Calculated properties

## transition state for diffusion of P into the Mo/Si-terminated tetragonal MoSi2(110) surface, 1.9 P atoms/nm², between the most stable surface site and the most stable site 2.15–4.3 Å below the surface
rev-vdW-DF2 results
remark: the saddle leads to a state with a displaced host atom
largest host-lattice atomic displacement u<sub>max</sub>: 0.76 Å
elastic strain energy stored in the host lattice: 4.38 eV